Calculated properties

| Formula | Symmetry | Functional | Long-wavelength index of refraction | Optical permittivity ε_opt | Index of refraction at 589 nm | Long-wavelength Δn | Optical anisotropy Δn (589 nm) | Direct optical absorption onset E_onset at 1 μm⁻¹ [eV] | experimental value |
|---|---|---|---|---|---|---|---|---|---|
| ZnSnP2 | P-4m2, No. 115 | r²SCAN shifted to the HSE06 gap | 3.15 | 9.94 | 3.60 | 0.068 | 0.087 | 1.42 | ZnSnP2 (disordered zincblende, F-43m): electronic permittivity 8.3 (300 K) |